We ran DFT-HSE06 on Mg8NiPd5Cu2 (space group P2/m) (remark: doubtful: it includes the strain energy of another functional's geometry) and found that its energy of mixing from Mg4Pd3Cu and Mg4Ni3Cu in the R-3m structure is 3.952 meV/atom.